Computed values

Q: What does one-shot HSE06 on r2SCAN+rVV10 orbitals and geometries give for an isolated slab with 6 metal-atom layers built from bulk P21/c ZrO2 in the (-111) orientation (Zr-site Sc doping in the outermost metal layer, 2 Sc and 1 vacant O site per 44 Å² of film, uncapped) (remark: the same calculation in r2SCAN+rVV10 missed its lab check)?
A: The energy of segregation from the centre of the film (negative if favourable) is -0.559 eV per Sc.

Q: What does LDA on r2SCAN+rVV10 geometries give for a freestanding rutile-type GeO2 (P42/mnm) nanosheet with (110) faces and a thickness of 6 cation layers (2×1 cell, bare, 2 Sc on Ge sites and 1 O vacancy per 36 Å² cell, dopants in the outermost cation layer) (remark: the same calculation in r2SCAN+rVV10 missed its lab check)?
A: The energy of segregation from the centre of the film (negative if favourable) is -1.285 eV per Sc.

Q: What does PBEsol on r2SCAN+rVV10 geometries give for free-standing wz-GaN(10-10) (bulk space group P6_3mc, thickness of 6 cation layers) (2×1 cell with bare faces: 1 Sc substituted for Ga, 33 Å² cell, dopant layer = 2nd cation layer from the surface) (remark: the same calculation in r2SCAN+rVV10 missed its lab check)?
A: The energy of segregation from the centre of the film (negative if favourable) is -0.031 eV per Sc.